First-principles data

ferroelectric orthorhombic hafnium(IV) oxide, interstitial N; G0W0 from r2SCAN + r2SCAN relaxation energies (remark: a lower state may be missing; a charge may not be stable; the host's gap may be too narrow; not converged with the cell's size; not checked against measurements); transition level above valence band (+3/+2): 1.62 eV; transition level above valence band (+2/+1): 1.12 eV
gas-phase electron-impact dissociative ionization e + WCl₃(NH₂) → WCl₂(NH₂)⁺ + Cl + 2e; B2GP-PLYP-D3(BJ)//ωB97X-D3(BJ) (remark: not checked against measurements; a ground state's spin is unsure); thermochemical threshold energy at 0 K: 11.41 eV
tungsten monocarbide [P-6m2], O hopping between interstitial positions, along [001], where transport is fastest, 1 bar O₂ atmosphere, treated as an ideal dilute solution without compound formation; r2SCAN+rVV10 + harmonic transition-state theory on rescaled r2SCAN geometries and vibrations (remark: not checked against measurements; a lower path may have been missed); log10 of the permeability in atoms/(m s) (100 °C): -47.4; log10 of the permeability in atoms/(m s) (400 °C): -18.2; log10 of the permeability in atoms/(m s) (800 °C): -4.6
Pt(MeCp)Me3 adsorbed on bare Co(0001), adsorbed without dissociation, 1.19/nm²; r2SCAN+rVV10 (remark: at best metastable, as a reacted form is lower in r2SCAN+rVV10); deformation energy of the surface: 0.10 eV; deformation energy of the adsorbate: 0.60 eV; interaction energy of the deformed adsorbate and surface: -1.82 eV; nonlocal dispersion term of the adsorption energy: -0.76 eV
gas-phase dissociative electron attachment e⁻ + HfEtCl3 → HfCl3 + C2H5⁻; CCSD(T)//ωB97X-D3(BJ) (remark: not checked against measurements); thermochemical threshold energy at 0 K: 3.39 eV
Mo on S's site in free-standing monolayer MoS2 (2H) under 2% biaxial compression; r2SCAN+rVV10; most stable charge with Fermi level in mid gap: 0.00 e
amorphous SiCN:H with a hydrogen content of 39 at.% (simulation cell Si₃₆N₂₂C₂₈H₅₄), reaction Si-C + HF → Si-F + H-C of one molecule with one Si-C bond, at one 1.89 Å Si–C bond selected for a low-energy product, attacked Si coordinated by 1 H, 1 N and 2 C, leaving C by 1 H and 3 Si at 90°, 110° and 146° to that bond; transition-state theory on r2SCAN+rVV10 (remark: not checked against measurements; the glass is a bond-switching model; no tunnelling or back reaction); log10 of the prefactor in s⁻¹ (including the zero-point term, 25 °C): 13.2; log10 of the rate constant in s⁻¹ (once the molecule is beside the bond, 400 °C): 5.0; log10 of the rate per bond in s⁻¹ (in equilibrium with the gas at 1 bar, 400 °C): 1.2; log10 of the prefactor in s⁻¹ (including the zero-point term, 400 °C): 12.4; log10 of the rate constant in s⁻¹ (once the molecule is beside the bond, 900 °C): 8.0; log10 of the rate per bond in s⁻¹ (in equilibrium with the gas at 1 bar, 900 °C): 3.2
amorphous InGaZnO4, O atom (neighbours Ga at 1.89 Å (which has 4 O), Zn at 1.99 Å (4 O), Zn at 2.12 Å (4 O), In at 2.25 Å (4 O); 5.79 Å from the defect) at an O vacancy holding one H (charge 0; as H on metal; the missing O was bonded to 2 In and 1 Ga; nearest metals Ga at 2.1 Å, Ga at 2.3 Å, In at 2.5 Å, In at 2.7 Å and In at 3.4 Å); HSE06 on r2SCAN geometries (remark: not checked against measurements; a learned potential made the glass; it may ionize in a larger cell; this form is never the stable one in HSE06); isotropic ¹⁷O hyperfine coupling: -166 MHz; principal ¹⁷O hyperfine value (smallest in size): -154 MHz; principal ¹⁷O hyperfine value (middle in size): -155 MHz; principal ¹⁷O hyperfine value (largest in size): -190 MHz
ruthenium monoaluminide [Pm-3m]; GGA-PBEsol (remark: not checked against measurements; uses lower magnetic states in which it wasn't relaxed); Schottky defect formation energy per formula unit (defects far apart): 5.01 eV; antisite pair formation energy (defects far apart): 2.29 eV; Ru Frenkel pair formation energy (defects far apart): 7.08 eV; Al Frenkel pair formation energy (defects far apart): 8.99 eV
Σ7 (111) twist grain boundary in fluorite NiSi2; r²SCAN (remark: not checked against measurements); grain boundary energy: 0.797 J/m²; excess volume per area: 0.33 Å
cobalt adatom on free-standing monolayer hexagonal BN; r2SCAN+rVV10; most stable charge with Fermi level in mid gap: 0.00 e
atomic O adsorbed on α-quartz SiO2(10-10) with 7.6 vicinal silanols per nm², surface coverage 0.76 /nm²; r2SCAN+rVV10 (remark: this method missed its lab check; at best metastable, as a reacted form is lower in r2SCAN+rVV10; a bond of the surface opens); adsorption energy (negative if bound): -1.20 eV; adsorption energy (against half a free O2 molecule): 1.64 eV